At the TASK level, Al replacing In near the interface of an amorphous Al₂O₃ layer on amorphous In₃GaZn₂O₈ (2.3 Å into the amorphous In3GaZn2O8 from interface 1) (remark: one site in one model; one charge is only metastable; the glass itself may hold the carrier; involves a charge at which the stack's own anions bond to each other; the same calculation in HSE06 missed its lab check) shows a (+2/+1) charge transition level above the a-In₃GaZn₂O₈ VBM of -0.21 eV and a (+2/0) charge transition level above the a-In₃GaZn₂O₈ VBM of -0.17 eV.